At the SevenNet-0 (machine-learned potential) level, the V<sub>Se</sub><sup>0</sup> defect in NbSnS<sub>2</sub>Se<sub>2</sub> (P-3m1, #164) (pure-element reservoirs, 24-atom supercell) (remark: doubtful: it includes the strain energy of another functional's geometry) shows a defect formation enthalpy ΔH<sub>f</sub> of 1.76 eV.
According to DFT (r2SCAN), RuCo6Cu5 (Pm) has an a of 4.397 Å, a b of 2.503 Å and a unit-cell edge length c of 12.43 Å.
At the r²SCAN+SOC level, the Ag<sub>Cu</sub> defect (site 1 of 3) in Ca<sub>4</sub>Cu<sub>3</sub>Al (Pmm2, #25) (on 1 of 12 sublattice sites) shows a density of states N(E) averaged over approximately E<sub>F</sub> ± 0.4 eV of 0.627 states/eV per atom.
At the DFT (PBEsol) level, Zn2InAsN4 (Pmn21) (remark: doubtful) shows a m<sub>h</sub>* (harmonic average over directions) of 0.397 m_e.
According to DFT (PBEsol), Pd<sub>8</sub>Cd<sub>7</sub>AuBi<sub>2</sub> (C2, #5) has a mean bond length at the Au site for 12-fold coordination of 2.928 Å and a mean bond length at the Cd site for 12-fold coordination of 2.935 Å.
According to hybrid DFT (HSE06), the Nb<sub>Mo</sub><sup>0</sup> defect (site 1 of 5) in Nb<sub>3</sub>Mo<sub>5</sub>CN<sub>7</sub> (Pm, #6) (pure-element reservoirs, 32-atom supercell) (remark: doubtful: it includes the strain energy of another functional's geometry) has a defect formation enthalpy ΔH<sub>f</sub> of -1.70 eV.
At the DFT (r2SCAN) level, the Rh<sub>2</sub>CuAl<sub>8</sub>(010) surface (C2/m, #12) (film 13.6 angstroms in thickness) shows a density of states N(E) averaged over approximately E<sub>F</sub> ± 0.2 eV of 0.259 states/eV per atom.
In the lab, undoped CdGeAs2 (I-42d) shows a band gap of 0.53 eV (0 K). According to hybrid DFT (HSE06), the Re<sub>Ge</sub> defect in chalcopyrite CdGeAs<sub>2</sub> (on 1 of 8 sublattice sites) has a calculated widest gap in the density of states around E<sub>F</sub> of 0.222 eV, a calculated energy gap between occupied and unoccupied states of 0.222 eV, a total spin moment m<sub>s</sub> of the cell of 0.998 μB and a largest local spin magnetic moment μ<sub>spin</sub> of 0.695 μB.
According to DFT (r2SCAN), the (100) surface of ScHfSn (P4/nmm) (8.4 Å film) has a specific surface energy of 1.65 J/m^2.
According to DFT (PBEsol), In4AlP3As2 (I-4m2) (remark: doubtful: it relaxed to a cell whose proportions differ from the given one's by over 8%) has an electron band mass of 0.05 m_e.
At the DFT (PBEsol) level, the H<sub>i</sub><sup>0</sup> defect in Hg<sub>4</sub>SSe<sub>2</sub>Te (I-42m, #121) (pure-element reservoirs, 32-atom supercell) shows a defect formation enthalpy ΔH<sub>f</sub> of 0.65 eV.
At the DFT (PBEsol) level, the V<sub>C</sub><sup>0</sup> defect (next to 1 Nb, 4 Ta and 1 Ti) in TiTa<sub>2</sub>NbC<sub>4</sub> (P4/mmm, #123) (cell size N<sub>atoms</sub> = 32) shows a density of states N(E) averaged over approximately E<sub>F</sub> ± 0.4 eV of 0.336 states/eV per atom.